Formula  System  Method  Remark  Isotropic ²⁷Al hyperfine coupling a [MHz]  Axial ²⁷Al hyperfine coupling b (A∥ = a + 2b) [MHz]
wurtzite aluminum nitride  vacancy on the Al sublattice, charge 0, spin 3/2, about C3v symmetry, nucleus: Al with 4 N at 1.86 to 1.89 Å, 1.86 Å from the atom with the most spin, mean of 6 alike  DD-PBE0 on HSE06 geometries  the isotropic part lacks core polarization  -8.31  0.39